First-principles data

* monoclinic HfO2 (#14), H_i–C_O complex, 3-fold Hf-coordinated O site, mean distance 2.08 Å, total magnetic moment 0 μB for q = +1 and 1 μB for q = 0: DFT-r2SCAN (remark: it has rearranged away from the named sites; a lower electronic state was found; one charge is never the lowest (negative U); the carrier changes its orbital on the way; one vibration describes it poorly; from an extrapolated curve; such barriers missed their lab check, and real ones can be far lower) classical thermal barrier for electron capture from the 1D configuration-coordinate model, starting charge state +1 0.20 eV, electron capture barrier from Marcus theory (initial charge state +1) 0.00 eV